Simulation summary

Q: What does r2SCAN+U give for AsCl<sub>3</sub>Eu<sub>2</sub>Sr (space group P4/mmm)?
A: The Curie-Weiss temperature θ<sub>CW</sub> is -11 K.

Q: What does r2SCAN give for Ti6CuAl5 (space group Cmmm)?
A: The Curie-Weiss temperature θ<sub>CW</sub> is 235 K.